Calculated properties

[DFT (PBEsol)] FeMn2 (space group C2/c, monoclinic): density of states within about 0.2 eV of the Fermi energy = 1.080 states/eV per atom, modulus of rigidity (Hill average) = 173.8 GPa, E_VRH = 440.8 GPa, isotropic Poisson ratio (VRH) = 0.268, polycrystalline longitudinal elastic wave velocity v_l = 7.786 km/s, transverse elastic wave velocity in the polycrystal = 4.381 km/s
[r2SCAN meta-GGA] Ru2YP2 (space group I4/mmm, tetragonal), applied [100]–[001] shear of +2.25%: density of states within about 0.2 eV of the Fermi energy = 0.356 states/eV per atom, elastic strain energy = 2.296 meV per atom, σ_shear = 2.102 GPa
[DFT-LDA] TaCuSi2 (space group P4/nmm), on the lattice of HfCuSi2: density of states within about 0.2 eV of the Fermi energy = 0.256 states/eV per atom
[r2SCAN meta-GGA] Ru5Ti (space group Cmmm, orthorhombic): density of states within about 0.2 eV of the Fermi energy = 0.991 states/eV per atom